Calculated properties

Within PBEsol+DMFT, Nb3Se2 [Fmmm] is found to have a max. long-lived d moment (PM state) of 0.082 μ_B, a maximum equal-time d-shell moment of 1.718 μ_B and a quasiparticle mass renormalization of 1.098.
A neutral Vac_Ba center (8-fold site) in Ba6Ni5O15 [R32, no. 155] (calculated in a cell of 26 atoms) was studied in CAM-B3LYP, where its calculated largest energy gap near the Fermi level equals 4.911 eV, its calculated electronic gap between occupied and empty levels equals 4.911 eV, its net magnetic moment of the simulation cell (spin only) equals 2 μ_B and its largest on-site spin moment equals 1.220 μ_B.
Within mBEEF, a neutral Vac_Zn center (site 2 of 3) in Sr2Zn4Ga3Ge [C222, no. 21] (30-atom supercell, referenced to the pure elements) (remark: doubtful: it includes the strain energy of another functional's geometry) is found to have an energy of formation of 1.4 eV.
Within r2SCAN meta-GGA, Ca2NiAgC [P4/mmm, no. 123] is found to have a unit-cell edge length a of 5.155 Å and a unit-cell edge length c of 3.592 Å.
Within vdW-DF, a thin (100)-oriented layer of K2MgGeSe4 (thickness: approx. 12 Å, indexing: ordered cell, substitution: S for outermost Se) is found to have a calculated lowest direct bandgap of 2.400 eV.
A neutral Vac_Ta center (next to 3 Mo and 11 Ta) in Ta7Mo [R-3m, no. 166] (calculated in a cell of 32 atoms) was studied in GAM, where its density of states within about 0.4 eV of the Fermi energy equals 1.189 states/eV per atom.
Within DFT-LDA, TaSn3S4Se4 [Pm, no. 6] is found to have a density of states within about 0.4 eV of the Fermi energy of 0.232 states/eV per atom.
Within HISS, Se substituting for S in a sheet of ZrS2 (5.56% Se) is found to have a calculated largest energy gap near the Fermi level of 2.490 eV and a calculated electronic gap between occupied and empty levels of 2.490 eV.
A neutral Al_Ti center (next to 10 Al and 2 Ti) in Ti3Al7 [P-1, no. 2] (30-atom host supercell, Al-rich regime) was studied in PET-MAD-S 1.6 (machine-learned potential), where its energy of formation equals 0.0 eV.
The (10-10) face of LuIrAl [P-62m, no. 189] (6.0 Å slab) was studied in PET-OMat-S (machine-learned potential), where its surface formation energy equals 1.4 J m-2.
A Pt_Ni center in O1-nickel dioxide (site fraction 1/9) was studied in r2SCAN+D3(BJ)+SOC, where its calculated largest energy gap near the Fermi level equals 0.935 eV and its calculated electronic gap between occupied and empty levels equals 0.935 eV.
Within r2SCAN meta-GGA, the (110) surface of SnPtGe [F-43m] (4.4 Å film) is found to have a surface formation energy of 0.7 J m-2.